Computed values

The Be-Si pair (Be_Al–Si_Al) in aluminium arsenide (AlAs) was studied in HSE06 (remark: shallow levels aren't counted), where its sole stable charge state q equals 0 e.

The Ge-Ti pair (Ge_In–Ti_In) in cubic diindium trioxide was studied in HSE06 (remark: shallow levels aren't counted), where its sole stable charge state q equals 2 e.

Within HSE06, the Al-H pair (Al_Ge–H_i) in germanium (Ge) (remark: shallow levels aren't counted) is found to have a sole stable charge state q of 0 e.

The H-H pair (H_i–H_i) in gallium monoarsenide (GaAs) was studied in HSE06 (remark: shallow levels aren't counted), where its sole stable charge state q equals 0 e.

Al on Si's site next to interstitial H in diamond cubic Si in Fd-3m was studied in HSE06 (remark: shallow levels aren't counted), where its sole stable charge state q equals 0 e.

Within HSE06, the B-B pair (B_Ge–B_Si) in zinc blende SiGe (an ordered alloy) (remark: shallow levels aren't counted) is found to have a sole stable charge state q of -2 e.

Within HSE06, the Sb-Sb pair (Sb_Sn–Sb_Sn) in rutile tin(IV) oxide in P42/mnm, No. 136 (remark: shallow levels aren't counted) is found to have a sole stable charge state q of 2 e.

The H-H pair (H_i–H_i) in CuAu-I ordered InGaAs2 in P-4m2, No. 115 (an ordered alloy) was studied in HSE06 (remark: shallow levels aren't counted), where its sole stable charge state q equals 0 e.

The S-Zn pair (S_P–Zn_Ga) in gallium monophosphide (GaP) was studied in HSE06 (remark: shallow levels aren't counted), where its sole stable charge state q equals 0 e.

Cd on In's site next to interstitial H in zinc-blende InP in F-43m was studied in HSE06 (remark: shallow levels aren't counted), where its sole stable charge state q equals 0 e.

Ag on Zn's site next to interstitial Zn in wurtzite ZnO in P63mc was studied in HSE06 (remark: shallow levels aren't counted), where its sole stable charge state q equals 1 e.

B on Si's site next to a vacancy of C in 3C-SiC in F-43m was studied in HSE06 (remark: shallow levels aren't counted), where its sole stable charge state q equals 1 e.

Hf replacing Ga (Hf_Ga) in beta-gallium sesquioxide was studied in HSE06 (remark: shallow levels aren't counted), where its sole stable charge state q equals 1 e.

Within HSE06, the Mg-H pair (Mg_Ga–H_i) in gallium mononitride (GaN) (remark: shallow levels aren't counted) is found to have a sole stable charge state q of 0 e.

The O-Se pair (O_S–Se_S) in molybdenite (moly disulfide) in P63/mmc, No. 194 was studied in HSE06 (remark: shallow levels aren't counted), where its sole stable charge state q equals 0 e.

Interstitial H next to interstitial H in InGaZnO4 in P2/m (an ordered alloy) was studied in HSE06 (remark: shallow levels aren't counted), where its sole stable charge state q equals 2 e.